Simulation summary

At the r2SCAN meta-GGA level, an In atom (bonded to 5 O; to 6 O without the defect; 2.25 Å from the defect) at an O vacancy with one H 2.5 Å away (charge -1; as H on metal; the missing O was bonded to 2 In and 1 Ga; the metals nearest to the vacant site are In at 1.4 Å, Ga at 1.6 Å, In at 2.2 Å, In at 3.2 Å and In at 3.5 Å) in amorphous In-Ga-Zn oxide (In:Ga:Zn = 10:1:1) (remark: not checked against measurements; a learned potential made the glass; metals trap two of the electrons, and in HSE06 such forms are almost never as stable as charge +1; without the cell's charged background, about 0.2 eV higher per unit of positive charge; with the core hole its sign may differ) shows an initial-state In 1s binding-energy shift (relative to its element's mean in the defect-free film) of 0.47 eV and an initial-state In 1s binding-energy shift (relative to the same atom without the defect) of 0.41 eV.
According to r2SCAN meta-GGA, substitutional Cu on the Ta site in amorphous Ru$_{37}$Ta$_{37}$N$_{26}$ (mean over sites) (remark: not checked against measurements; a learned potential made the glass; only 1 site gave a value; sites were chosen for an easy hop of the host's atom) has a binding energy to a neighbouring Ta vacancy (positive if they attract) of -0.56 eV and an activation energy of the vacancy hop relative to Ta's own (barrier difference less binding) of -0.39 eV.
At the BEEF-vdW on rescaled rev-vdW-DF2 geometries level, one arsenic atom incorporated on the silicon sublattice in the outermost plane of the silicon-terminated (021) face of ZrSi$_{2}$ (axes c < a < b) (remark: the same calculation in rev-vdW-DF2 missed its lab check on pure metals) shows a substitution energy (As taken from gaseous AsH3 minus 3/2 H2, Si returned to solid Si) of -1.85 eV and a segregation energy (from the like site 5.6 Å deep, negative if this site is favored) of -1.32 eV.
At the r2SCAN+rVV10//rev-vdW-DF2 level, the reaction AlH(CH3)2* → Al(CH3)2* + H* on Al-terminated θ-CuAl2(001) precovered with 1.1 iPr-amd per nm² (1.83 nm² cell, iPr-amd: N,N'-diisopropylacetamidinate) (remark: this method puts whole depositions too far uphill) shows a reaction energy (each species adsorbed separately) of 0.43 eV.
According to r2SCAN meta-GGA, B incorporated on the Si sublattice neighboring a Si vacancy in zinc-blende SiGe (space group F$\bar{4}$3m) (an ordered alloy, net spin 1 μB at charge 0 and 2 μB at charge -1) (remark: the spin is unsure; such energies were too low in their lab check) has a vertical emission energy if radiative (electron capture at charge 0) of 0.48 eV, a vertical photoionization energy (electron release from charge -1) of 0.57 eV, a vertical emission energy if radiative (hole capture at charge -1) of 0.20 eV and a vertical photoionization energy (hole release from charge 0) of 0.30 eV.
At the DD-r2SCAN level, Mg incorporated on the Ga sublattice neighboring Zn incorporated on the Ga sublattice in hexagonal gallium(III) nitride (net spin 1 μB at charge -1 and 0 μB at charge -2) (remark: the pair isn't bound at some charges; such values missed their lab check) shows a relaxation energy (charge -1, from the geometry of charge -2) of 0.44 eV, a Huang Rhys factor (charge -1, from the geometry of charge -2) of 11, an effective phonon energy (charge -1, along the -1/-2 configuration coordinate) of 33 meV, a relaxation energy (charge -2, from the geometry of charge -1) of 0.60 eV, a Huang Rhys factor (charge -2, from the geometry of charge -1) of 13 and an effective phonon energy (charge -2, along the -1/-2 configuration coordinate) of 39 meV.
According to r2SCAN+rVV10//rev-vdW-DF2, the reaction H$_{2}$O$_{2}$* → OOH* + H* on Rh(111) precovered with 1.3 hfac per nm² (1.57 nm² cell, hfac: hexafluoroacetylacetonate) (remark: the same calculation in rev-vdW-DF2 missed its lab check on clean surfaces' barriers; an adsorbed state may be short-lived; only an estimate, as no saddle converged; the slab's lower magnetic state isn't used; a reactant or product has no intact minimum) has an activation barrier from the adsorbed reactant of 0.89 eV.
According to PBEsol on r2SCAN+rVV10 geometries, Ruddlesden-Popper Sr5Ti4O13 with 1 Ca for Sr in 2 formula units (stress-free, space group P1, the ideal Ruddlesden-Popper cell's axes a ≤ b) (remark: not checked against measurements) has a mean Born effective charge of Sr along a of 2.49 e, a mean Born effective charge of Sr along b of 2.49 e, a mean Born effective charge of Sr along c of 2.60 e, a mean Born effective charge of Ca along a of 2.33 e, a mean Born effective charge of Ca along b of 2.40 e and a mean Born effective charge of Ca along c of 3.08 e.
At the binary-encounter-Bethe (BEB) theory on Hartree-Fock orbitals with an ωB97M-V threshold level, gaseous MoF2Cl3 (name: trichlorodifluoromolybdenum) (remark: not checked against measurements; its ionization threshold is unsure) shows a total electron-impact ionization cross section at 12 eV of 0.119 Å² and a total electron-impact ionization cross section at 15 eV of 1.03 Å².
According to HSE06 ΔSCF, an In atom (bonded to 4 O at 2.02 to 2.34 Å and 1 N at 2.17 Å; bonded to the added N; 2.2 Å into the amorphous In2O3 from the interface) at an O vacancy with 2 N in place of 2 O beside it (charge +3; spin moment 1 μB; 1.0 Å into the amorphous In2O3 from the interface) in a stack of amorphous HfO$_{2}$/amorphous In$_{2}$O$_{3}$ heterostructure (remark: atoms' shifts narrowly missed their lab check; one small model of the interface; the mean of any spin-split line; includes a wider rearrangement of the stack; an unsure alignment; atoms move off their sites; the defect has rebonded away from its first site) has a core-level In 3d binding-energy shift (relative to the mean line inside the amorphous In2O3 without the defect) of 0.23 eV.
According to HSE06 on r2SCAN geometries, an O atom (bonded to 1 In, 1 Ga and 1 Zn; 2.65 Å from the defect) at an O vacancy holding one H (charge -1; as H on metal; the missing O was bonded to 1 In, 1 Ga and 1 Zn; nearest metals Ga at 1.8 Å, Zn at 1.9 Å, Zn at 2.5 Å, In at 2.7 Å and Ga at 3.6 Å) in amorphous In-Ga-Zn-O (In:Ga:Zn = 2:1:2) (remark: such values missed their lab check; a learned potential made the glass; it may ionize in a larger cell; metals trap two of the electrons, and in HSE06 such forms are almost never as stable as charge +1) has a quadrupole coupling C_Q of ¹⁷O of 5.61 MHz.
At the LAK with a full core hole on r2SCAN geometries level, an O atom (of a hydroxyl; neighbours Ga at 1.89 Å (which has 4 O), Zn at 2.15 Å (4 O), Zn at 2.15 Å (5 O); H at 0.977 Å; 0.98 Å from the defect) at interstitial H (charge +1; as a hydroxyl; nearest metals Ga at 2.3 Å, Zn at 2.6 Å, Zn at 2.6 Å, Ga at 3.1 Å and Zn at 3.1 Å) in amorphous GaZnO_x (Ga/Zn = 2/1) (1 eV broadening, energy scale calibrated to ZnO's measured peak) (remark: not checked against measurements; a learned potential made the glass) shows a peak cross-section of the O K-edge absorption (1st of 2 peaks) of 1.56 Mb and a peak cross-section of the O K-edge absorption (2nd of 2 peaks) of 0.37 Mb.
At the B3LYP-D4/C-PCM with 12 explicit outer waters level, the aqueous [Te(C$_{4}$H$_{3}$O$_{6}$)(OH)$_{4}$]⁻ ion (octahedral, singlet, ligand bound by 2 alcohol O, protonated at carboxyl O; ligand, in any protonation state: L-tartrate) shows a mean bond length from Te to the ligand's alcohol O of 2.022 Å, a mean bond length from Te to hydroxide of 1.955 Å, a number of hydrogen bonds donated to the outer waters of 3 and a number of hydrogen bonds accepted from the outer waters of 10.
According to HSE06 hybrid DFT, C on O's site next to Ti on Hf's site in HfZrO4 (space group Pc) (polar orthorhombic phase, Hf and Zr in alternate (001) planes, charge -1, spin 1/2, on the O site with 2 Hf and 1 Zr at a mean 2.11 Å, about C1 symmetry, nucleus: Ti with 1 C at 1.90 Å and 6 O at 2.06 to 2.42 Å, part of the defect, 1.9 Å from the atom with the most spin) (remark: transition-metal guests' couplings missed their lab check; this charge is never the stable one; the orbital term is left out, and may be large) has an axial ⁴⁷Ti hyperfine coupling b (A∥ = a + 2b) of 2.20 MHz.
According to r2SCAN+rVV10, SiMe3Cl adsorbed on bare diamond(100), with symmetric dimers (2×1) (coverage 0.99 per nm², intact) (remark: a lower magnetic state wasn't used; at best metastable, as a reacted form is lower in r2SCAN+rVV10) has a deformation energy of the surface of 0.00 eV, a deformation energy of the adsorbate of 0.00 eV, an interaction energy of the deformed adsorbate and surface of -0.46 eV and a nonlocal dispersion term of the adsorption energy of -0.36 eV.
At the PBEsol on HSE06 geometries level, C incorporated on the N sublattice neighboring Hf incorporated on the Al sublattice in w-aluminum nitride (charge -1, spin 1/2, about Cs symmetry, nucleus: C with 3 Al at 1.90 to 1.91 Å and 1 Hf at 2.05 Å, part of the defect, 2.05 Å from the atom with the most spin) shows a net spin on the atom (in its Voronoi cell) of 0.017 electrons.
At the rev-vdW-DF2//r2SCAN+rVV10 level, the reaction PH3(g) + Cl* → PH2* + HCl(g) (exchange with a surface group; the two bonds swap partners) at a surface Ge atom on Cl-covered Ge(110) (1.36 nm² cell) (remark: not checked against measurements; includes the strain of a crowded layer) shows an adsorption energy before reaction (negative if bound) of -0.27 eV, a reaction energy (from the separated reactants to the separated products) of -0.06 eV, a reaction energy (from the separated reactants to the adsorbed products, before desorption) of -0.24 eV and a desorption energy of the gaseous product of 0.18 eV.
According to DFT-LDA, Pca2₁ Hf$_{0.75}$Zr$_{0.25}$O$_{2}$ with 3.12% Ti on the cation sites (stress-free, one quasi-random Hf23Zr8TiO64 cell, single domain, axis 1 the long one and 3 along the polarization as counted from fluorite) (remark: not checked against measurements) has a piezoelectric constant d33 of -2.7 pm/V, a piezoelectric constant d31 of -1.7 pm/V, a piezoelectric constant d32 of -2.1 pm/V, a piezoelectric constant d15 of -2.2 pm/V, a piezoelectric constant d24 of 8.2 pm/V and a piezoelectric constant d33,f of a clamped film (along c) of -4.00 pm/V.
At the CCSD(T)//ωB97X-D3(BJ) level, the homogeneous gas-phase silylation step VCl$_{4}$ + Si$_{2}$H$_{6}$ → V(SiH$_{3}$)Cl$_{3}$ + SiH$_{3}$Cl (remark: not checked against measurements) shows a reaction enthalpy at 298 K of 13.9 kJ/mol.
At the PBE0-D3(BJ)/SMD//B3LYP-D4 level, the aqueous cleavage of the Si-Cl bond of Si(SiH3)3-Cl (a cluster model of silicon after a halogen's etch) by HF2⁻ (3 further explicit waters, etchant at 1 mol/L, associative path) (remark: this method missed its lab check) shows a Gibbs energy barrier at 25 °C (largest rise from the reactants or any minimum reached first) of 32.2 kJ/mol and a log10 of the Eyring rate per bond in s⁻¹ (25 °C, 1 mol/L of etchant) of 7.2.
According to rev-vdW-DF2, cleavage of oxygen from surface-bound MoOCl$_{3}$, with MoCl$_{3}$ and O both staying adsorbed, on Mo$_{5}$Si$_{3}$(110) terminated by silicon (remark: this method puts whole depositions too far uphill; a bond is so stretched that an adsorbate may be little more than its pieces) has a reaction energy (each species adsorbed separately) of -1.18 eV.
According to r2SCAN+rVV10, the reaction CH3* → CH3(g) (desorption of a radical) at a surface As atom on otherwise clean AlAs(001)-c(4×4)β (a neighbouring As bears nothing, the dimer is the middle one of its block, 1.28 nm² cell) (remark: not checked against measurements) has a desorption energy of 1.20 eV.
At the r2SCAN meta-GGA level, Ga_Al near the interface of Al$_{2}$O$_{3}$-capped, cation-terminated In$_{0.5}$Ga$_{0.5}$As(001) (6.0 Å into the amorphous Al2O3 from interface 2, the lower cation-terminated (001) face of In0.5Ga0.5As against Al2O3, at a site bonded to 5 O, Fermi level at the VBM of In0.5Ga0.5As, against α-Ga and fcc Al) (remark: one site in one model; not checked against measurements) shows a formation energy (charge 0) of 2.99 eV.
At the r2SCAN meta-GGA level, As on Ge's site next to interstitial H in rutile GeO2 (space group P42/mnm) (charge 0, C1 symmetry, local vibrational mode: the 2nd highest of 2, a bend or wag of H across its bond to O) shows a harmonic wavenumber of 1316 cm-1, a harmonic wavenumber (D in place of the defect's H) of 962 cm-1 and a harmonic wavenumber (¹⁸O in place of ¹⁶O at an O 0.98 Å from the defect's H) of 1314 cm-1.